First-principles data

## Y3GaS6 (#36), (1 3 1) surface
r2SCAN results
surface energy: 0.7 J/m²

## KIn2Bi3 (#113), (2 0 1) surface
r²SCAN+rVV10 results
surface energy: 0.5 J/m²

## ZrAu3 (#59), (0 0 1) surface
r²SCAN+rVV10 results
surface energy: 1.7 J/m²

## Zr3GaC (Cmcm), (130) surface
PBEsol results
surface energy: 1.9 J/m²

## corundum-type indium sesquioxide (#167), (11-20) surface
r2SCAN results
surface energy: 1.5 J/m²

## C15 YIr2 (#227), (2 1 1) surface
r2SCAN results
surface energy: 2.2 J/m²

## Ba4RuO6 (#167), (12-32) surface
r2SCAN results
surface energy: 0.8 J/m²

## caesium tetratitanate (#12), (1 0 0) surface
r2SCAN results
surface energy: 0.2 J/m²

## Ga7Te10 (#155), (11-20) surface
r2SCAN results
surface energy: 0.2 J/m²

## HfNbB4 (#71), (1 0 1) surface
r²SCAN+rVV10 results
surface energy: 3.1 J/m²

## Ag2AlBS4 (#82), (1 0 2) surface
r2SCAN results
surface energy: 0.5 J/m²

## Sr2SiTe2Se2 (#11), (0 1 0) surface
r2SCAN results
surface energy: 0.3 J/m²

## Ag2MgSiS4 (I-4), (101) surface
r2SCAN results
surface energy: 0.5 J/m²

## HoGeSi (#63), (1 1 1) surface
LDA results
surface energy: 1.1 J/m²

## TcFe8 (#69), (1 1 5) surface
r2SCAN results
surface energy: 2.6 J/m²

## Sc8C3N (#166), (01-15) surface
r2SCAN results
surface energy: 1.4 J/m²

## CaCo2Si3 (#63), (1 0 0) surface, nonmagnetic calculation
r2SCAN results
surface energy: 1.3 J/m²

## Co2Ir (#63), (0 0 1) surface, nonmagnetic calculation
r²SCAN+rVV10 results
surface energy: 3.0 J/m²

## Ti5Si3C (P63/mcm), (11-20) surface
r2SCAN results
surface energy: 2.3 J/m²

## ZnNiGe2O6 (#15), (2 2 -1) surface
r2SCAN results
surface energy: 1.1 J/m²

## Y2BC (#12), (2 0 -1) surface
vdW-DF3-opt2 results
surface energy: 0.8 J/m²

## CuTa2Te4 (#6), (1 0 -1) surface
r2SCAN results
surface energy: 0.3 J/m²

## B33 ZrNi (Cmcm), (010) surface, no spin
r2SCAN results
surface energy: 1.6 J/m²

## Sr2ZnMoO6 (#14), (0 1 1) surface
r2SCAN results
surface energy: 1.0 J/m²